{"compound": "one adsorbed Ni atom on a (0001)-oriented Ru substrate compressed by 1.5% along both in-plane directions", "method": "r2SCAN+rVV10", "remark": "this method missed its lab check on metal adatoms", "energy of adsorption from the free atom (negative for stable adsorption) [eV]": -3.997}
{"compound": "one Ta adatom on strained Rh(111) (ε_xx = ε_yy = +3%)", "method": "PBEsol", "remark": "the same calculation in r2SCAN+rVV10 missed its lab check on metal adatoms", "energy of adsorption from the free atom (negative for stable adsorption) [eV]": -9.017}
{"compound": "a single Zn adatom on W(211)", "method": "r2SCAN+rVV10", "remark": "this method missed its lab check on metal adatoms; the program warned about an electronic state; the slab's magnetism may be an artefact", "energy of adsorption from the free atom (negative for stable adsorption) [eV]": -2.454}
{"compound": "Cu/V(110) (single adatom)", "method": "PBEsol", "remark": "the same calculation in r2SCAN+rVV10 missed its lab check on metal adatoms", "energy of adsorption from the free atom (negative for stable adsorption) [eV]": -3.872}
{"compound": "S/Mo(100) (single adatom)", "method": "RPBE", "remark": "not checked against measurements", "energy of adsorption from the free atom (negative for stable adsorption) [eV]": -6.233}
{"compound": "Ga/Hf(0001) (single adatom)", "method": "PBEsol", "remark": "the same calculation in r2SCAN+rVV10 missed its lab check on metal adatoms", "energy of adsorption from the free atom (negative for stable adsorption) [eV]": -3.578}
{"compound": "one Pt adatom on strained Ta(110) (ε_xx = ε_yy = +1.5%)", "method": "r2SCAN+rVV10", "remark": "this method missed its lab check on metal adatoms", "energy of adsorption from the free atom (negative for stable adsorption) [eV]": -7.594}
{"compound": "a single Ru adatom on monolayer 1T-HfSe2", "method": "PBEsol", "remark": "the same calculation in r2SCAN+rVV10 missed its lab check on metal adatoms", "energy of adsorption from the free atom (negative for stable adsorption) [eV]": -5.517}
{"compound": "single Cl atom on bare low-quartz SiO₂(0001) whose surface is closed by siloxane bridges", "method": "rev-vdW-DF2", "remark": "not checked against measurements", "energy of adsorption from the free atom (negative for stable adsorption) [eV]": -0.239}
{"compound": "Sn/Ni(111) (single adatom)", "method": "RPBE", "remark": "the same calculation in r2SCAN+rVV10 missed its lab check on metal adatoms", "energy of adsorption from the free atom (negative for stable adsorption) [eV]": -3.676}
{"compound": "one Zn atom on an otherwise adsorbate-free monoclinic HfO₂(1̄11) slab", "method": "HSE06+D3(BJ)//r2SCAN+rVV10", "remark": "the same calculation in r2SCAN+rVV10 missed its lab check on metal adatoms", "energy of adsorption from the free atom (negative for stable adsorption) [eV]": -0.453}
{"compound": "single lead adatom on the clean (001) face of tetragonal W₂N isostructural with β-Mo₂N", "method": "r2SCAN+rVV10", "remark": "this method missed its lab check on metal adatoms; the slab's magnetism may be an artefact; the surface is metastable, as it has a lower form", "energy of adsorption from the free atom (negative for stable adsorption) [eV]": -4.348}